DFT results

tetragonal AgK$_2$NaO$_2$ (I4/mmm)
functional: HSE
electron effective mass: 0.85 m_e